Calculated properties

crystal, symmetry, case, functional, remark, net spin moment of the cell [μB], largest spin moment on one atom [μB]
SrBi2O6, P-31m, "ruthenium-for-bismuth substitution, doped with 12.5% ruthenium", rMS-RPBEl, -, 3.002, 1.851
VTe2H, R3m, "neutral vanadium-site vacancy, simulation box of 28 atoms", rVV10, doubtful, 0.292, 0.026
CsRbTeF6, P3, "neutral native fluorine interstitial, simulation box of 27 atoms", DFT (PBEsol), -, 1, 0.182
spinel GeCu2O4, -, "molybdenum-for-copper substitution, substitution level 1/8", GAM, "doubtful: the moment doesn't fit the electron count, so bands are partly filled on this k-mesh", 2.013, 1.980
ordered In0.5Al0.5As0.5Sb0.5, P3m1, "neutral aluminum on the antimony site, simulation box of 36 atoms", DFT (PBEsol), doubtful, 0.389, 0.062
caesium uranyl chloride (Cs2UO2Cl4), C2/m, "neutral chlorine-site vacancy, simulation box of 36 atoms", EV93, -, 1.001, 0.567
delafossite AgInO2, R-3m, "Nb substituting for Ag, 1 in 7", WC, "doubtful: the moment doesn't fit the electron count, so bands are partly filled on this k-mesh", 2.583, 1.812
zinc orthosilicate phase II, -, "molybdenum-for-zinc substitution, substitution level 1/16", r²SCAN+rVV10, -, 4, 2.343
Ge2N2O, Cm, "Ir substituting for Ge, 1 in 12", BLYP, -, 1, 0.529
ZnGeO3, Pnma, "Cu substituting for Zn, 1 in 8", DFT (PBEsol), -, 1, 0.604
ordered Mg0.5Cd0.5Te, Pmm2, "bismuth-for-tellurium substitution (site 6 of 6), doped with 8.33% bismuth", HSE06 hybrid DFT, "doubtful: differences from other cells or methods may come from unequal k-meshes, smearings or other settings", 0.998, 0.320
Ba3MnSn2O9, P-3m1, "neutral manganese on the tin site, simulation box of 30 atoms", DFT (PBEsol), -, 9, 2.527